compound, symmetry, case, expt., functional, result
Ca3RhSn3, C2/m, "(001) surface, 14.2 Å film", -, PET-OMat-S (machine-learned potential), γ_surf 0.63 J m-2
CsNaPH, #156, "Ge atom occupying a P lattice site (Ge_P), with 11.1% germanium", -, GGA-PBEsol, net spin magnetization integrated over the cell 1 Bohr magnetons; maximum spin magnetic moment on a single atom 0.058 Bohr magnetons
CaOCl, #12, "nanosheet, 3 monolayers", -, vdW-DF-C09, valence band maximum below the vacuum level 7.35 eV
MgPd2In, P4/mmm, -, -, r²SCAN, ΘD (elastic) 248.1 K
TiMnFe₂Ir₂Al₂, #115, "Ni atom occupying a Fe lattice site (Ni_Fe), 1/8 substitution", -, GGA-PBEsol, "a-axis lattice constant 4.156 Å; lattice constant c 5.876 Å; doped-site bond distance d_avg, averaged over the 14 nearest neighbours 2.720 Å; lattice volume change on a per-atom basis 0.436 %"
HfS3, P21/m, "Ge substituting for S (site 3 of 3), 1 in 24", -, r²SCAN+D3(BJ), "a-axis lattice constant 5.124 Å; b 3.594 Å; lattice constant c 8.982 Å; doped-site bond distance d_avg, averaged over the 4 nearest neighbours 2.799 Å; lattice volume change on a per-atom basis 0.800 %"
Ag₂SO₃, #14, -, "optical gap = 3.31 eV (powder, UV-vis diffuse reflectance)", r²SCAN, theoretical largest energy gap near the Fermi level 2.532 eV; theoretical energy gap between occupied and unoccupied states 2.532 eV
Mg₂Ti₄CN, #164, "(11-20) face, 6.1 Å thick film", -, PET-MAD-S 1.6 (machine-learned potential), γ_surf 2.15 J m-2